| crystal | case | method | remark | ΔEB(In 1s, initial state) with respect to the pristine-film In average [eV] | initial-state In 1s core-level shift (CLS) from the same atom's binding energy in the pristine structure [eV] |
|---|---|---|---|---|---|
| amorphous InGaZnO4 | In atom (bonded to 6 O; 3.79 Å from the defect) at an O vacancy (charge 0; the missing O was bonded to 2 In and 2 Zn; nearest metals In at 1.4 Å, Zn at 1.8 Å, In at 2.4 Å, Zn at 2.8 Å and In at 3.8 Å) | r2SCAN | not checked against measurements; a learned potential made the glass; with the core hole its sign may differ | -0.43 | -0.17 |
| amorphous In-Ga-Zn oxide (In:Ga:Zn = 3:1:1) | In atom (bonded to 5 O and 1 H; to 6 O without the defect; 2.03 Å from the defect) at an O vacancy holding two H (charge +2; as one H on metal and a hydroxyl; the missing O was bonded to 3 In and 1 Ga; nearest metals Ga at 1.7 Å, In at 2.3 Å, In at 2.6 Å, In at 2.9 Å and In at 3.3 Å) | r2SCAN | not checked against measurements; a learned potential made the glass; without the cell's charged background, about 0.2 eV higher per unit of positive charge; with the core hole its sign may differ | -0.01 | 0.26 |
| amorphous In-Ga-Zn oxide (In:Ga:Zn = 10:1:1) | In atom (bonded to 5 O; to 4 O without the defect; 2.90 Å from the defect) at interstitial H (charge -1; as a hydroxyl; nearest metals In at 2.6 Å, In at 2.6 Å, In at 2.8 Å, In at 2.9 Å and In at 3.0 Å) | r2SCAN | not checked against measurements; a learned potential made the glass; it may ionize in a larger cell; metals trap two of the electrons, and in HSE06 such forms are almost never as stable as charge +1; includes a lasting rearrangement of the glass; without the cell's charged background, about 0.2 eV higher per unit of positive charge; with the core hole its sign may differ | 0.00 | -0.63 |
| amorphous mixed oxide of indium, gallium and zinc in the atomic proportions 2:3:1 | In atom (neighbours O at 2.04, 2.16, 2.24, 2.28 and 2.39 Å; nearest metal Zn at 3.24 Å; 3.01 Å from the defect) at interstitial H (charge +1; as a hydroxyl; nearest metals Ga at 2.6 Å, In at 2.6 Å, Ga at 2.7 Å, In at 2.8 Å and In at 3.0 Å) | r2SCAN | not checked against measurements; a learned potential made the glass; without the cell's charged background, about 0.2 eV higher per unit of positive charge; with the core hole its sign may differ | 0.76 | 0.35 |
| amorphous mixed oxide of indium, gallium and zinc in the atomic proportions 3:2:1 | In atom (bonded to 5 O; 3.13 Å from the defect) at interstitial H (charge +1; as a hydroxyl; nearest metals In at 2.6 Å, Ga at 2.6 Å, In at 2.8 Å, In at 3.1 Å and In at 3.1 Å) | r2SCAN | not checked against measurements; a learned potential made the glass; includes a lasting rearrangement of the glass; without the cell's charged background, about 0.2 eV higher per unit of positive charge; with the core hole its sign may differ | 0.14 | -0.06 |
| amorphous oxide of In and Zn in the atomic ratio 1:1 | In atom (bonded to 6 O; to 5 O without the defect; 2.89 Å from the defect) at interstitial H (charge +1; as a hydroxyl; nearest metals In at 2.6 Å, Zn at 2.6 Å, In at 2.7 Å, In at 2.9 Å and In at 3.0 Å) | r2SCAN | not checked against measurements; a learned potential made the glass; includes a lasting rearrangement of the glass; without the cell's charged background, about 0.2 eV higher per unit of positive charge; with the core hole its sign may differ | 0.37 | 0.13 |
| amorphous mixed oxide of indium, gallium and zinc in the atomic proportions 3:1:2 | In atom (bonded to 5 O; 2.83 Å from the defect) at interstitial H (charge -1; as H on metal; nearest metals Zn at 1.8 Å, In at 1.9 Å, In at 2.8 Å, Zn at 3.1 Å and Ga at 3.3 Å) | r2SCAN | not checked against measurements; a learned potential made the glass; usually not the lowest form at this charge; without the cell's charged background, about 0.2 eV higher per unit of positive charge; with the core hole its sign may differ | -0.09 | -0.09 |
| amorphous In-Ga-Zn oxide (In:Ga:Zn = 4:2:3) | In atom (bonded to 6 O; 2.58 Å from the defect) at an O vacancy holding two H (charge +2; as one H on metal and a hydroxyl; the missing O was bonded to 3 In and 1 Zn; nearest metals In at 2.0 Å, Zn at 2.1 Å, In at 2.3 Å, In at 2.7 Å and Ga at 3.1 Å) | r2SCAN | not checked against measurements; a learned potential made the glass; without the cell's charged background, about 0.2 eV higher per unit of positive charge; with the core hole its sign may differ | 0.29 | 0.62 |
| amorphous mixed oxide of indium, gallium and zinc in the atomic proportions 5:1:6 | In atom (bonded to 5 O; to 4 O without the defect; 2.61 Å from the defect) at interstitial H (charge -1; as a hydroxyl; nearest metals Zn at 2.3 Å, Zn at 2.3 Å, Zn at 2.5 Å, In at 2.6 Å and Ga at 2.7 Å) | r2SCAN | not checked against measurements; a learned potential made the glass; it may ionize in a larger cell; metals trap two of the electrons, and in HSE06 such forms are almost never as stable as charge +1; includes a lasting rearrangement of the glass; without the cell's charged background, about 0.2 eV higher per unit of positive charge; with the core hole its sign may differ | -0.09 | -0.17 |
| In₂O₃ in the amorphous state | In atom (bonded to 5 O; 2.65 Å from the defect) at interstitial H (charge -1; as a hydroxyl; nearest metals In at 2.6 Å, In at 2.7 Å, In at 2.7 Å, In at 3.2 Å and In at 3.2 Å) | r2SCAN | not checked against measurements; a learned potential made the glass; it may ionize in a larger cell; metals trap two of the electrons, and in HSE06 such forms are almost never as stable as charge +1; includes a lasting rearrangement of the glass; without the cell's charged background, about 0.2 eV higher per unit of positive charge; with the core hole its sign may differ | 0.23 | 0.13 |
| amorphous oxide of In and Ga in the atomic ratio 3:1 | In atom (bonded to 5 O; to 6 O without the defect; 2.62 Å from the defect) at an O vacancy (charge 0; the missing O was bonded to 2 In and 1 Ga; nearest metals Ga at 1.6 Å, In at 2.0 Å, In at 2.6 Å, In at 2.9 Å and In at 3.7 Å) | r2SCAN | not checked against measurements; a learned potential made the glass; with the core hole its sign may differ | 0.04 | -0.05 |
| amorphous In-Ga-Zn oxide (In:Ga:Zn = 1:2:1) | In atom (bonded to 6 O; 3.28 Å from the defect) at an O vacancy holding one H (charge -1; as H on metal; the missing O was bonded to 1 In, 2 Ga and 1 Zn; nearest metals Ga at 1.8 Å, In at 2.0 Å, In at 2.2 Å, Zn at 2.5 Å and In at 3.2 Å) | r2SCAN | not checked against measurements; a learned potential made the glass; the structure isn't a minimum in HSE06; metals trap two of the electrons, and in HSE06 such forms are almost never as stable as charge +1; without the cell's charged background, about 0.2 eV higher per unit of positive charge; with the core hole its sign may differ | -0.27 | -0.10 |
| amorphous In-Ga-Zn oxide (In:Ga:Zn = 2:1:1) | In atom (bonded to 6 O; to 5 O without the defect; 2.98 Å from the defect) at an O vacancy (charge +2; the missing O was bonded to 2 In and 2 Ga; nearest metals In at 2.2 Å, In at 2.5 Å, Ga at 2.5 Å, Ga at 2.6 Å and In at 3.0 Å) | r2SCAN | not checked against measurements; a learned potential made the glass; includes a lasting rearrangement of the glass; without the cell's charged background, about 0.2 eV higher per unit of positive charge; with the core hole its sign may differ | -0.37 | -0.43 |
| amorphous mixed oxide of indium, gallium and zinc in the atomic proportions 2:2:1 | In atom (neighbours O at 2.10, 2.11, 2.13, 2.14 and 2.28 Å; nearest metal Zn at 3.10 Å; 3.76 Å from the defect) at interstitial H (charge +1; as a hydroxyl; nearest metals Ga at 2.3 Å, Ga at 2.5 Å, Ga at 2.6 Å, In at 2.7 Å and In at 3.5 Å) | r2SCAN | not checked against measurements; a learned potential made the glass; includes a lasting rearrangement of the glass; without the cell's charged background, about 0.2 eV higher per unit of positive charge; with the core hole its sign may differ | 0.12 | 0.22 |
| amorphous oxide of In and Zn in the atomic ratio 1:2 | In atom (neighbours O at 2.14, 2.17, 2.19, 2.24, 2.25 and 2.36 Å; nearest metal In at 3.13 Å; 2.77 Å from the defect) at interstitial H (charge +1; as a hydroxyl; nearest metals Zn at 2.3 Å, Zn at 2.4 Å, In at 2.4 Å, Zn at 2.4 Å and In at 2.8 Å) | r2SCAN | not checked against measurements; a learned potential made the glass; without the cell's charged background, about 0.2 eV higher per unit of positive charge; with the core hole its sign may differ | 0.33 | 0.30 |
| amorphous mixed oxide of indium, gallium and zinc in the atomic proportions 2:1:3 | In atom (bonded to 6 O; to 5 O without the defect; 2.90 Å from the defect) at interstitial H (charge +1; as a hydroxyl; nearest metals Zn at 2.3 Å, Zn at 2.4 Å, Ga at 2.5 Å, In at 2.9 Å and In at 2.9 Å) | r2SCAN | not checked against measurements; a learned potential made the glass; without the cell's charged background, about 0.2 eV higher per unit of positive charge; with the core hole its sign may differ | -0.46 | 0.22 |
| amorphous In-Zn oxide (In:Zn = 5:1) | In atom (bonded to 6 O; 3.72 Å from the defect) at interstitial H (charge -1; as H on metal; nearest metals Zn at 1.6 Å, In at 1.9 Å, In at 2.9 Å, Zn at 3.1 Å and In at 3.5 Å) | r2SCAN | not checked against measurements; a learned potential made the glass; usually not the lowest form at this charge; without the cell's charged background, about 0.2 eV higher per unit of positive charge; with the core hole its sign may differ | 0.04 | -0.24 |
| amorphous In-Ga-Zn oxide (In:Ga:Zn = 5:1:3) | In atom (with a share of the trapped electrons; neighbours O at 2.10, 2.21, 2.27, 2.30 and 2.36 Å; nearest metal In at 2.75 Å; 2.64 Å from the defect) at interstitial H (charge -1; as a hydroxyl; nearest metals Zn at 2.6 Å, In at 2.6 Å, Zn at 3.0 Å, In at 3.0 Å and In at 3.2 Å) | r2SCAN | not checked against measurements; a learned potential made the glass; it may ionize in a larger cell; metals trap two of the electrons, and in HSE06 such forms are almost never as stable as charge +1; includes a lasting rearrangement of the glass; without the cell's charged background, about 0.2 eV higher per unit of positive charge; with the core hole its sign may differ | 0.13 | 0.44 |
| amorphous mixed oxide of indium, gallium and zinc in the atomic proportions 2:1:2 | In atom (bonded to 5 O and 1 H; to 6 O without the defect; 2.15 Å from the defect) at an O vacancy holding two H (charge +2; as one H on metal and a hydroxyl; the missing O was bonded to 2 In, 1 Ga and 1 Zn; nearest metals Zn at 1.9 Å, In at 2.2 Å, Ga at 2.4 Å, In at 2.6 Å and Zn at 3.2 Å) | r2SCAN | not checked against measurements; a learned potential made the glass; without the cell's charged background, about 0.2 eV higher per unit of positive charge; with the core hole its sign may differ | 0.58 | 0.40 |
| amorphous mixed oxide of indium, gallium and zinc in the atomic proportions 1:3:2 | In atom (bonded to 4 O; 3.16 Å from the defect) at interstitial H (charge -1; as H on metal; nearest metals Zn at 1.7 Å, Zn at 2.1 Å, Ga at 2.5 Å, In at 3.2 Å and Zn at 3.4 Å) | r2SCAN | not checked against measurements; a learned potential made the glass; usually not the lowest form at this charge; without the cell's charged background, about 0.2 eV higher per unit of positive charge; with the core hole its sign may differ | 0.04 | -0.01 |